Computed values

When a surface Ta atom (bonded to 3 N, and to N and Si of the adsorbate; 0.1 Å above the adsorbate-free surface's top heavy atom) beside reacted SiMe2(NMe2)2 (split into C4H12NSi (on Ta) and C2H6N (on Ta)) on bare θ-TaN(0001), ending in Ta (coverage 1.12 × 10¹⁴ cm⁻²) is calculated with RPBE ΔSCF on r2SCAN+rVV10 geometries (remark: its lab check passed, but had no case like this; the surface is metastable, as it has a lower form; other products may be lower), the Ta 4f7/2 binding energy shift relative to the substrate peak is -0.60 eV.

We ran PBEsol ΔSCF on r2SCAN+rVV10 geometries on a Ta atom (bonded to 5 F, and to O of the surface) of intact adsorbed TaF5 on (111) surface of iridium with 25% of its fcc hollows occupied by oxygen in a 2×2 superstructure (coverage 0.98 × 10¹⁴ cm⁻²) (remark: not checked against measurements; a bond of the surface opens; less sure for a transition metal in a compound) and found that its Ta 4f7/2 BE shift from Ta with 5 bonded F neighbors in TaF₅ vapor (WF of the adsorbate-free surface added) is -4.45 eV.